1. tetragonal ZrAgGe$_2$ (space group P4/nmm): BLYP E$_{form}$ -0.25 eV/atom